Simulation summary

Calculations on ordered Hg0.5Zn0.5S0.5Te0.5 (R3m, rhombohedral) with MACE-MPA-0 (machine-learned potential) yield a K0 of 37 GPa.
With rigid-ion Morse (force field), we obtain for SnZrSi2O8 (I-4m2) a K0 of 235 GPa.